DFT results

[ωB97X-D3(BJ)] gaseous Y(NH2)(OiPr)2⁻, doublet, anion of: amidodiisopropoxoyttrium: interatomic distance d(Y-N) = 2.198 Å, Y–O interatomic distance (central atom to ligand) = 2.069 Å, angle between the Y–N and Y–O bonds = 108 °, O-Y-O bond angle = 111 °